DFT results

| Formula | Space group | Case | Theory | Result |
|---|---|---|---|---|
| wurtzite-derived beryllium silicon nitride | - | +1.5% biaxial strain in the (001) plane | HSE06 | maximum first-shell bond length around silicon 1.752 Å; strain along the (001) plane normal -0.459 % |
| C₂Si₃ | Imma, orthorhombic | at 3 GPa | r2SCAN | maximum first-shell bond length around silicon 1.895 Å; relative volume change -1.932 % |
| MgSiO3 post-perovskite | Cmcm | -1% biaxial strain in the (001) plane | HSE06 | maximum first-shell bond length around silicon 1.791 Å; strain along the (001) plane normal 0.396 % |
| Cu₂SiSe₃ | P2₁/c, monoclinic | +1.5% biaxial strain in the (001) plane | PBEsol | maximum first-shell bond length around silicon 2.347 Å; strain along the (001) plane normal -1.460 % |
| Ca₃SiO | Imma, orthorhombic | +1% uniaxial strain along [100] | HSE06 | maximum first-shell bond length around silicon 3.569 Å; mean lateral strain ε_lat -0.164 % |
| GeSi₄C | Imm2, orthorhombic | - | r2SCAN | maximum first-shell bond length around silicon 2.398 Å |
| La2SiO5 | C2/c | +3% biaxial strain in the (001) plane | r2SCAN | maximum first-shell bond length around silicon 1.656 Å; strain along the (001) plane normal -2.382 % |
| orthorhombic tridymite (silicon dioxide) | C222₁, orthorhombic | -1% uniaxial strain along [100] | PBEsol | maximum first-shell bond length around silicon 1.621 Å; mean lateral strain ε_lat -0.173 % |
| anticotunnite magnesium silicide | - | - | r2SCAN | maximum first-shell bond length around silicon 3.070 Å |
| SnSi₄C | Imm2, orthorhombic | -3.6% biaxial strain in the (001) plane | r2SCAN | maximum first-shell bond length around silicon 2.534 Å; strain along the (001) plane normal 3.355 % |
| Mn₅Co₆Si | Immm, orthorhombic | +3% biaxial strain in the (001) plane | PBEsol | maximum first-shell bond length around silicon 2.487 Å; strain along the (001) plane normal -2.069 % |
| ZrTi₂NiSi₄ | Pm, monoclinic | -3.6% biaxial strain in the (001) plane | PBEsol | maximum first-shell bond length around silicon 2.887 Å; strain along the (001) plane normal 7.638 % |